Calculated properties

crystal  symmetry  theory  lattice constant a [Å]  experimental value
BeTe  F-43m, #216  r²SCAN+D4  5.636  a = 5.63 Å (zincblende)